Calculated properties

Within MS1, Mg<sub>2</sub>BC<sub>2</sub> in I4/mmm is found to have a calculated band gap of 0.00 eV.
zinc cadmium oxide (ZnCd<sub>2</sub>O<sub>3</sub>) in Cc was studied in hybrid DFT (HSE06), where its electron effective mass equals 0.17 m_e.